DFT results

Mn2PI [P-3m1] by r2SCAN+rVV10 -> theoretical VBM–CBM gap 0.5 eV
LuOTe [I4/mmm] by DFT (PBE) -> E_form -2.3 eV/atom